Within DFT-PBE, NbWCo₆ (space group P6̄m2, hexagonal) (no spin) is found to have an energy relative to the ferromagnetic start of 1.03 meV per Co atom.

Within DFT (LDA), Co₃Zn₂ (space group R3̄m, rhombohedral) (no spin) (remark: doubtful: it includes the strain energy of another functional's geometry) is found to have an energy relative to the ferromagnetic start of 13.17 meV per Co atom.

Co₃Pd (space group Imm2, orthorhombic) (spins alternating (100) planes) was studied in LDA (VWN) (remark: doubtful: it includes the strain energy of another functional's geometry), where its energy relative to the ferromagnetic start equals 244.1 meV per Co atom.

Within PBE+U, Sr₃MgCoO₆ (space group R3̄c, rhombohedral) (no spin) (remark: doubtful: it includes the strain energy of another functional's geometry) is found to have an energy relative to the ferromagnetic start of -895.4 meV per Co atom.